Simulation summary

a-In-Zn-O (cation ratio In:Zn = 5:1), 13 O atoms (those within 4 Å of the defect) at an O vacancy holding one H (charge +1; as H on metal; the missing O was bonded to 2 In and 1 Zn; nearest metals Zn at 1.9 Å, In at 2.2 Å, In at 2.5 Å, Zn at 3.2 Å and In at 3.2 Å); DFT-r2SCAN (remark: not checked against measurements; a learned potential made the glass; without the cell's charged background, about 0.2 eV higher per unit of positive charge); mean O 1s ΔBE (initial state, same atoms, defective minus defect-free) 0.10 eV
In-Ga-Zn oxide (amorphous, 10:1:1 metal atomic ratio), 105 O atoms, quenched, defect-free, sample ID 6; DFT-r2SCAN (remark: not checked against measurements; a learned potential made the glass); initial-state O 1s core-electron binding energy (CEBE) relative to the mean of all O atoms, averaged across the 8 with bonds to 2 In and 1 Ga -0.05 eV; initial-state O 1s core-electron binding energy (CEBE) relative to the mean of all O atoms, averaged across the 3 with bonds to 2 In and 2 Zn -0.13 eV; mean O 1s core-level binding-energy shift in the initial-state approximation for the 22 sites bonded to 3 In, with respect to the mean of all O sites -0.30 eV; initial-state O 1s core-electron binding energy (CEBE) relative to the mean of all O atoms, averaged across the 10 with bonds to 3 In and 1 Ga 0.22 eV; initial-state O 1s core-electron binding energy (CEBE) relative to the mean of all O atoms, averaged across the 15 with bonds to 3 In and 1 Zn 0.13 eV; mean O 1s core-level binding-energy shift in the initial-state approximation for the 40 sites bonded to 4 In, with respect to the mean of all O sites 0.08 eV
amorphous form of Ga2O3, 16 O atoms (those within 4 Å of the defect) at an O vacancy (charge +2; the missing O was bonded to 3 Ga; nearest metals Ga at 1.7 Å, Ga at 2.1 Å, Ga at 2.8 Å, Ga at 3.1 Å and Ga at 3.6 Å); DFT-r2SCAN (remark: not checked against measurements; a learned potential made the glass; includes a lasting rearrangement of the glass; without the cell's charged background, about 0.2 eV higher per unit of positive charge); mean O 1s ΔBE (initial state, same atoms, defective minus defect-free) 0.52 eV